MACE-MPA-0 (machine-learned potential) run on Ir2Cu2Ag2Ni (P1, No. 1), Cm ordering, 46% unlike pairs finished: energy relative to the Cm order with 82% unlike pairs = -89.03 meV/atom